crystal	symmetry	system	method	result
TiMo5	P4/mmm	-2% uniaxial strain along [100]	PBE	lattice constant c 9.578 Å; density 9.318 g/cm³; mean distance to the nearest neighbour 2.718 Å; shortest distance from Mo to its first shell of neighbours 2.704 Å; longest distance from Mo to its first shell of neighbours 2.753 Å; mean transverse strain 0.547 %
InGa2Al2As5	I-4m2	under biaxial strain of +1% in the (001) plane	r²SCAN+D3(BJ)	hole mass (harmonic mean over directions) 0.169 m_e